DFT results

Q: What does PBEsol ΔSCF on r2SCAN+rVV10 geometries give for a C atom (bonded to H, N and C) of intact adsorbed pyridine on hydrogen-free diamond(100) (2×1) symmetric-dimer surface (coverage 0.99 per nm²)?
A: The BE(C 1s) relative to E_vac of the surface prior to adsorption (single-line experimental calibration) is 291.02 eV and the XPS chemical shift of C 1s from the substrate component is -0.04 eV.

Q: What does RPBE give for N at a vacancy of Ni near Ni on Al's site in Ni2Al3 (P-3m1) (replacing one 2d Al atom) (remark: not checked against measurements)?
A: The formation energy relative to that of interstitial N next to a vacancy of Al, vacancy on the 2d Al site is -0.53 eV.

Task: estimate the rev-vdW-DF2//r2SCAN+rVV10 result for the reaction O-SiHCl(OH)* + H2O → O-SiH(OH)2* + HCl (co-reactant's ligand exchange; following O-H* + SiHCl3 → O-SiHCl2* + HCl and then O-SiHCl2* + H2O → O-SiHCl(OH)* + HCl; the grafted Si is bonded to one O of the surface) on (101)-oriented alpha-cristobalite SiO₂ with a silanol number of 4.9 OH/nm2 (all single silanols) (1.63 nm² cell) (remark: not checked against measurements).
Answer: energy of adsorption of the unreacted species (exothermic taken as negative) -0.72 eV, overall reaction energy ΔE (isolated reactants → isolated products) 0.06 eV, energy of the separated products relative to the separated reactants for the best site identified -0.18 eV, reaction energy from isolated reactants to adsorbed products (before desorption) -0.37 eV and energy change on desorption of the product molecule (adsorbed → gas) 0.43 eV

Task: estimate the DFT-r2SCAN result for a Zn atom (bonded to 4 O; 3.31 Å from the defect) at an O vacancy (charge +2; the missing O was bonded to 1 In and 2 Zn; nearest metals In at 2.1 Å, Zn at 2.3 Å, Zn at 2.4 Å, Zn at 3.1 Å and Zn at 3.1 Å) in non-crystalline In-Zn oxide of metal composition In:Zn = 1:5 (remark: not checked against measurements; a learned potential made the glass; without the cell's charged background, about 0.2 eV higher per unit of positive charge; with the core hole its sign may differ).
Answer: initial-state chemical shift of the Zn 1s binding energy from its mean in the defect-free film 0.03 eV and initial-state ΔBE(Zn 1s) vs. the same atom without the defect -0.21 eV

Task: estimate the PBEsol on rescaled r2SCAN geometries result for (101) cleavage of tetragonal CuAl₂ (copper dialuminide) (I4/mcm) (C16 structure, cut between atomic planes 1.20 Å apart, with Al outermost on both sides) (remark: not checked against measurements).
Answer: relaxed work of separation W_sep in the 1×1 surface cell (both surfaces combined) 2.65 J m-2, unrelaxed work of separation (both surfaces combined) 2.72 J m-2 and critical stress σc for rigid cleavage, estimated at the r²SCAN peak-stress opening 16.6 GPa

Q: What does DFT-r2SCAN give for an additional germanium atom in the amorphous TiN matrix (relaxed from the largest voids, mean over sites) (remark: not checked against measurements; a learned potential made the glass; the glass settled further at some sites)?
A: The heat of solution relative to bulk Ge is 1.20 eV.

Task: estimate the optB88-vdW on rev-vdW-DF2 geometries result for an ordered monolayer of the thiol C10H5F17S (R-SH → RS* + H*, R = 1H,1H,2H,2H-perfluorodecyl, H* on a surface anion) on bare rutile TiO2(110) (2.09 molecules per nm², 2 per cell) (remark: this kind of calculation missed its lab check; sensitive to the slab's thickness; such changes were mostly too negative).
Answer: WF shift vs. uncoated substrate (flat-band vacuum-level step) -0.08 eV

Task: estimate the LAK on r2SCAN geometries result for an In atom (bonded to 5 O; to 7 O without the defect; 2.50 Å from the defect) at an O vacancy (charge +2; the missing O was bonded to 2 In and 2 Zn; nearest metals Zn at 2.2 Å, In at 2.3 Å, In at 2.5 Å, Zn at 2.5 Å and In at 3.4 Å) in amorphous oxide with a metal composition of In:Ga:Zn = 10:1:1 (remark: such values missed their lab check, which had only other elements; a learned potential made the glass).
Answer: ¹¹⁵In NQCC (C_Q) 312 MHz

Q: What does r2SCAN+rVV10 give for a bilayer of GaSe-type Ga2SeTe (Se-Ga-Ga-Te from the bottom) on ZrSe2 with its upper layer shifted 1/6 of the cell's long diagonal from AbC CaaC stacking (sites lettered from the bottom, anions in capitals, strained to a common lattice, AbC AbbA is at 1/3) (remark: not checked against measurements)?
A: The energy relative to AbC AbbA stacking is 53.42 meV per unit cell, the spacing of the atomic planes bounding the van der Waals gap is 3.538 angstrom and the electrostatic potential step Δφ across the slab (vacuum above minus below) is 443.3 mV.

Task: estimate the RPBE//r2SCAN+rVV10 result for the etch step (*NH)(*O)SiF2 + HF(g) + H2O(g) → (*NH)SiF3 + *OH + H2O(g) (HF breaking the Si-O back bond, with H2O as the proton's relay; once the site has reacted with 1 HF) on a-Si₂N₂O (1.7 NH₂ nm⁻², 3.4 OH nm⁻², 3.4 NH nm⁻²) (at the Si that starts bonded to F at 1.58, F at 1.60, O at 1.62 and N at 1.68 Å, whose 1.62 Å bond breaks, 1.18 nm² cell) (remark: r2SCAN+rVV10 missed its lab check on barriers; a higher saddle may lie on the way; a lower path may exist; its edge-sharing tetrahedra may be unusually reactive; one patch of a glass that a learned potential made; one site of one small amorphous model; the saddle covers only a later part of the step; the surface is metastable, as it has a lower form).
Answer: activation energy from the adsorbed state 3.80 eV and ΔETS vs. isolated reactants 2.88 eV

Task: estimate the transition-state theory on r2SCAN+rVV10 result for the reaction N-SiH2(NHtBu)* + NH2 → N-SiH(NHtBu)* + NH3 (hydrogen abstraction by a radical; following N-H* + SiH2(NHtBu)2 → N-SiH2(NHtBu)* + tBuNH2; the grafted Si is bonded to one NH of the surface) on (0001) face of β-Si₃N₄ bearing 6.0 NH₂ and 6.0 NH per 100 Å² (1.50 nm² cell) (remark: not checked against measurements).
Answer: decadic logarithm of the rate of passage over the barrier (s⁻¹ per empty site) starting from gas at 1 Torr and 200 °C 4.9, decadic logarithm of the rate of passage over the barrier (s⁻¹ per empty site) starting from gas at 1 Torr and 300 °C 4.6, decadic logarithm of the rate of passage over the barrier (s⁻¹ per empty site) starting from gas at 1 Torr and 400 °C 4.4, log10 of the first-order rate constant in s⁻¹ for barrier crossing from the adsorbed state at 100 °C 11.4, log10 of the first-order rate constant in s⁻¹ for barrier crossing from the adsorbed state at 200 °C 11.5 and log10 of the first-order rate constant in s⁻¹ for barrier crossing from the adsorbed state at 300 °C 11.6

Task: estimate the optB88-vdW//rev-vdW-DF2 result for *H₂O₂ → *OOH + *H on CH₂CHCH₂*-precovered Ir(111), 2.9 CH₂CHCH₂* nm⁻² (1.03 nm² cell) (remark: the same calculation in rev-vdW-DF2 missed its lab check on clean surfaces' barriers; it binds differently on the clean surface).
Answer: coverage-induced shift of the transition-state energy from its clean-surface value, both relative to the gas phase 0.03 eV

Q: What does HSE06-D3(BJ)//r2SCAN+rVV10 give for the reaction Zr(NMe2)3* + F* → Zr vacancy + ZrF(NMe2)3(g) at a top Zr atom (originally bonded to 6 F) on ZrF₄ (amorphous) (1.39 nm² cell) (remark: not checked against measurements; a state may be metastable; one site of one small amorphous model)?
A: The energy change on desorption of the etch product is 3.22 eV.

Task: estimate the rev-vdW-DF2 result for deposition of solid Mo from gaseous MoF₆ and Al(CH₃)₃ by MoF₆ + 2 Al(CH₃)₃ → Mo + 2 AlF₃ + 3 C₂H₆, with all other species gaseous (remark: this method missed its lab check, putting depositions too far uphill).
Answer: electronic contribution to the reaction energy -7.88 eV, reaction free energy at 200 °C with each gas at 1 bar -8.45 eV, reaction free energy at 300 °C with each gas at 1 bar -8.60 eV and reaction free energy at 400 °C with each gas at 1 bar -8.74 eV

Task: estimate the RPBE//r2SCAN+rVV10 result for the ligand transfer F* + Al(CH3)3 → CH3* + AlF(CH3)2, which hands CH3 to a top Hf atom (originally bonded to 5 F and 1 O) on a-HfO₂ surface, F surface density 6.7 nm⁻² (1.19 nm² cell) (remark: r2SCAN+rVV10 missed its lab check on barriers; a higher saddle may lie on the way; a lower path may exist; a more strongly bound state lies off this path; one patch of a glass that a learned potential made; the surface is metastable, as it has a lower form).
Answer: overall barrier including desorption (largest rise from any state to a later one) 1.21 eV

Q: What does RPBE//rev-vdW-DF2 give for the splitting of surface-bound AlH(CH₃)₂ into surface-bound Al(CH₃)₂ and H on the Al/Ir-terminated (110) face of IrAl already carrying 2.9 CH₂CHCH₂ adsorbates per square nanometer (1.02 nm² cell) (remark: this method puts whole depositions too far uphill)?
A: The ΔrE for separately adsorbed species is -0.06 eV.

Task: estimate the DFT-HSE06 result for an O vacancy with 2 N in place of 2 O beside it near the interface of amorphous HfO₂ on amorphous In₂O₃ (1.3 Å into the amorphous In2O3 from interface 1) (remark: one site in one model; the glass itself may hold the carrier; the defect moves or rebonds away from this site; an unsure charge correction; this method missed its lab check).
Answer: +6/+5 CTL referenced to the VBM of amorphous In₂O₃ 1.64 eV and +5/+2 CTL referenced to the VBM of amorphous In₂O₃ 2.04 eV

Q: What does DD-r2SCAN + one-dimensional multiphonon theory with HSE06 coupling give for a pair made of an O vacancy and a Zr vacancy in ordered Hf₀.₅Zr₀.₅O₂ (Pc) (on the O site with 1 Hf + 2 Zr neighbours at a mean 2.11 Å, net spin 1 μB at charge -1 and 0 μB at charge -2) (remark: one charge is never the lowest (negative U); the carrier changes its orbital on the way; the host also self-traps holes; from an extrapolated curve; near or past the s-wave limit, so it only shows fast capture; such values missed their lab check badly, and real capture can be far faster)?
A: The hole capture cross-section σp at room temperature via direct multiphonon emission, defect charge q = -2 before capture is 7.5e-14 cm².

Task: estimate the HISS result for a pair made of a Sn substitutional and interstitial Ni in diamond cubic silicon (net spin 1 μB at charge +1 and 0 μB at charge 0) (remark: the pair isn't bound at some charges; such values missed their lab check).
Answer: vertical photoluminescence energy for electron capture at charge +1 0.91 eV, vertical defect-to-conduction-band transition energy, initial charge 0 1.13 eV, vertical emission energy for radiative hole capture at charge state 0 0.29 eV and vertical photoionization energy for hole emission from charge state +1 0.52 eV

Q: What does DFT-r2SCAN give for substitutional Mg on the Al site at the Σ5 (310)[001] symmetric tilt grain boundary in L1₂-ordered Al₃Sc (substituting for Al 1.9 Å from the boundary plane, one solute atom per 1.06 nm²) (remark: not checked against measurements)?
A: The bulk-to-segregation-site energy difference for the solute, substitutional in bulk Al₃Sc as reference (negative = exothermic segregation) is 0.01 eV.

Q: What does DFT-r2SCAN give for the (111) surface of HfN (Fm-3m) (15.7 Å slab, relaxed in the 1×1 cell, cut between atomic planes 1.31 Å apart, with N outermost on one side and Hf on the other) (remark: r2SCAN probably overstates the clean faces' magnetism)?
A: The work function Φ (on the side cut with N outermost) is 6.3 eV and the work function Φ (on the side cut with Hf outermost) is 4.5 eV.

Task: estimate the DFT-HSE06 result for a P vacancy near the interface of pseudomorphic In0.5Ga0.5P on GaAs(001) (6.3 Å into the In0.5Ga0.5P from interface 1, at a site bonded to 2 Ga + 2 In) (remark: one site in one model; a metastable level; this method missed its lab check; includes rebonding).
Answer: ε_vert(0→-1) − E_VBM(GaAs) 1.36 eV, E_rel (q: 0 → -1, after the vertical transition) 0.53 eV, ε_vert(-1→0) − E_VBM(GaAs) 0.19 eV, E_rel (q: -1 → 0, after the vertical transition) 0.64 eV and configuration-coordinate difference ΔQ between the 0 and -1 charge states 11.0 amu^½ Å

Q: What does HSE06 on r2SCAN geometries give for an O atom (bonded to 1 In and 3 Zn; to 2 In and 2 Zn without the defect; 2.75 Å from the defect) at interstitial H (charge -1; as a hydroxyl; nearest metals Zn at 2.2 Å, Zn at 2.4 Å, In at 2.5 Å, Zn at 2.7 Å and In at 2.7 Å) in amorphous oxide with a metal composition of In:Ga:Zn = 5:1:6 (remark: such values missed their lab check; a learned potential made the glass; it may ionize in a larger cell; metals trap two of the electrons, and in HSE06 such forms are almost never as stable as charge +1)?
A: The NQCC C_Q for ¹⁷O is 1.98 MHz.

Q: What does DFT-r2SCAN give for an O vacancy near the interface of SiO₂ on Si-strained Si₀.₇₅Ge₀.₂₅(110) (4.3 Å into the amorphous SiO2 from interface 1, at a site bonded to 2 Si) (remark: one site in one model; one charge is only metastable; the same calculation in HSE06 missed its lab check)?
A: The energy of the +2/+1 transition level relative to the valence-band edge of Si₀.₇₅Ge₀.₂₅ is -0.87 eV, the energy of the +2/0 transition level relative to the valence-band edge of Si₀.₇₅Ge₀.₂₅ is -1.88 eV and the energy of the +1/0 transition level relative to the valence-band edge of Si₀.₇₅Ge₀.₂₅ is -2.90 eV.

Q: What does BEEF-vdW on rescaled rev-vdW-DF2 geometries give for inward diffusion of O at the Ru(10-11) surface (1.5 O atoms/nm², from its most stable site on the surface to that up to 2.15 Å deep) (remark: the same calculation in rev-vdW-DF2 missed its lab check)?
A: The ZPE-uncorrected overall barrier is 3.11 eV.

Task: estimate the DFT-HSE06 result for Arᵢ migration in rutile tin dioxide (P4₂/mnm) (path: the lowest for long-range travel along one line, charge 0) (remark: not checked against measurements).
Answer: lowest principal component of the activation elastic dipole tensor, transition state minus the orientation average of the ground state (positive if the crystal expands) -0.3 eV, ΔP2 (ΔP1 ≤ ΔP2 ≤ ΔP3), principal values of the saddle-point elastic dipole minus the orientation-averaged ground-state dipole, positive = expansive 1.1 eV and highest principal value of the activation elastic dipole tensor (saddle point minus orientation-averaged ground state, positive for expansion) 3.7 eV

Task: estimate the r2SCAN+rVV10 result for the reaction Sc* + F* + Si(CH3)3(OCH3)(g) → Sc(OCH3)* + SiF(CH3)3(g) at a top Sc atom (originally bonded to 6 F) on hexacoordinate site on the (100) face of ScF₃ (1.62 nm² cell) (remark: not checked against measurements).
Answer: reaction energy ΔE for taking up the ligand -0.23 eV

Q: What does HSE06 on r2SCAN+rVV10 geometries give for a CuInP2S6-type monolayer of AgBiP2S6 (relaxed from a polar start, dipole pointing up) (remark: not checked against measurements; it has no polar well)?
A: The calculated energy gap is 2.8 eV.

Q: What does r2SCAN ΔSCF give for an O atom (bonded to 1 Ti at 1.97 Å and 2 Zr at 2.09 to 2.10 Å; 0.4 Å from the defect's centre; 2.0 Å into the amorphous ZrO2 from the electrode's outer plane) at an O vacancy (2.0 Å into the amorphous ZrO2 from the electrode's outer plane) in a stack of amorphous ZrO₂ film with TiN(001) top and bottom electrodes and 5.2 × 10¹⁴ cm⁻² of extra oxygen (remark: atoms' shifts narrowly missed their lab check; one small model of the interface; includes a wider rearrangement of the stack; atoms move off their sites; the defect has rebonded away from its first site; the oxide's binding energies are probably too high)?
A: The O 1s BE (vs. EF, calibrated to one measured line) is 530.42 eV.

Q: What does RPBE give for a pair made of O incorporated on the N sublattice and O incorporated on the N sublattice in hexagonal boron nitride (at the measured lattice, charge -1, C1 symmetry, atom: the defect's O with the shorter distance to its nearest B, with 2 B as neighbours)?
A: The highest local vibrational mode (LVM) frequency with only this atom allowed to move is 941 cm^-1.

Task: estimate the HSE06 on r2SCAN geometries result for an O atom (bonded to 3 Ga; 3.69 Å from the defect) at interstitial H (charge +1; as a hydroxyl; nearest metals Ga at 2.3 Å, Ga at 2.4 Å, Ga at 2.4 Å, Ga at 2.5 Å and Ga at 2.9 Å) in Ga₂O₃ in the amorphous state (remark: such values missed their lab check; a learned potential made the glass).
Answer: NQCC C_Q for ¹⁷O 5.95 MHz

Q: What does DFT-r2SCAN give for Mg diffusion by exchange with a vacancy in cubic ZrC (zirconium carbide) (Fm-3m) (on Zr's site, paired with a vacancy of Zr) (remark: not checked against measurements)?
A: The binding energy of the solute–vacancy pair (positive values mean binding) is 1.91 eV.